Calculated properties

We ran r2SCAN on the 193Ir Mössbauer spectrum of Sr₂IrGe₂ (space group C2/m) and found that its Mössbauer quadrupole splitting of iridium is 2.56 mm/s, its electric field gradient (EFG) Vzz at iridium nuclei is 16.6 ×10²¹ V/m² and its EFG asymmetry parameter η at the Ir site is 0.07.

When the 197Au Mössbauer spectrum of Ba6IrAu2 (space group Pnnm) is calculated with r2SCAN, the Mössbauer quadrupole splitting of gold is 0.59 mm/s, the electric field gradient (EFG) Vzz at gold nuclei is 5.58 ×10²¹ V/m² and the EFG asymmetry parameter η at the Au site is 0.02.

When the 193Ir Mössbauer spectrum of MgIr2Zn3 (space group Cmmm) is calculated with r2SCAN, the Mössbauer quadrupole splitting of iridium is -1.49 mm/s, the electric field gradient (EFG) Vzz at iridium nuclei is -9.40 ×10²¹ V/m² and the EFG asymmetry parameter η at the Ir site is 0.39.

When the 197Au Mössbauer spectrum of LiAuCl4 (space group C2/c) is calculated with r2SCAN, the Mössbauer quadrupole splitting of gold is 0.17 mm/s, the electric field gradient (EFG) Vzz at gold nuclei is 1.55 ×10²¹ V/m² and the EFG asymmetry parameter η at the Au site is 0.46.